Simulation summary

compound & space group & method & remark & bulk modulus [GPa] & measured \\
\hline
Hf6C2O & P-31m & MACE-MPA-0 (machine-learned potential) & - & 169 & - \\
Ni2CuIn & P4/mmm & PET-OMat-S (machine-learned potential) & - & 142 & - \\
InGa5Te4 & Cm & GGA-PBEsol & - & 43 & - \\
Sc3Ru2Ga & P4/mmm & GGA-PBEsol & - & 125 & - \\
SrPdO3 & P6322 & GGA-PBEsol & - & 98 & - \\
ordered In0.2Al0.8As0.8Sb0.2 & I-4m2 & PET-MAD-S 1.6 (machine-learned potential) & - & 61 & - \\
magnesium metasilicate & C2/m & PET-MAD-S 1.6 (machine-learned potential) & - & 137 & MgSiO3 (akimotoite): bulk modulus = 212 GPa (adiabatic) \\
ZrTi2W & P4/mmm & EAM (force field) & - & 156 & - \\
IrRh2P3I5Cl & Cm & rVV10 & - & 41 & - \\
KBa2SbO & P4/mmm & GGA-PBEsol & - & 41 & - \\
CaMgIn2 & Fm-3m & GGA-PBEsol & - & 42 & - \\
In2Ga2S3Se & R3m & HSE06+D3(BJ) & - & 37 & - \\
HfWS2Te2 & P-6m2 & DFT-LDA & - & 50 & - \\
Mg2HfTiAg8 & Immm & GGA-PBEsol & - & 112 & - \\
Zr2Ge & P4/nmm & GGA-PBEsol & - & 125 & - \\
As4TeSe3Cl4 & P1 & rVV10 & - & 28 & - \\
V3PtN & Pm-3m & DFT-LDA & - & 286 & - \\
GaAl3PSb3 & Pm & r²SCAN & - & 62 & - \\
Ga3Al4As7 & I-4m2 & GGA-PBEsol & - & 71 & - \\
SrIn2S2Se2 & Cccm & PET-MAD-S 1.6+D3(BJ) (machine-learned potential) & - & 37 & - \\
SrLa2Ga3 & P4/mmm & GGA-PBEsol & - & 48 & - \\
K3Au3H4F2 & Cm & r²SCAN & - & 11 & - \\
Ir8CoRu & P4/m & MACE-MPA-0 (machine-learned potential) & - & 393 & - \\
ordered Ba0.5Ca0.5HgAl & P-3m1 & GGA-PBEsol & - & 47 & - \\
ordered Cd0.75Zn0.25Te & Pmm2 & GGA-PBEsol & - & 43 & - \\
Mg6RhIn2 & P-62m & GGA-PBEsol & - & 52 & - \\
LaPdSn & P6_3/mmc & PET-MAD-S 1.6 (machine-learned potential) & doubtful: it relaxed to a cell whose proportions differ from the given one's by over 8% & 67 & - \\
Cs2Na2HgP2 & R-3m & PET-OMat-S+D3(BJ) (machine-learned potential) & - & 14 & - \\
Li4HgP2 & R-3m & PET-OMAD-S (machine-learned potential) & - & 34 & - \\
ordered MgS0.25Te0.25Se0.5 & Amm2 & SevenNet-l3i5 (machine-learned potential) & - & 43 & - \\
CuAlSn2O6 & R3 & GGA-PBEsol & - & 170 & - \\
Hf3InN & Pmmm & PET-OMAD-S (machine-learned potential) & - & 127 & - \\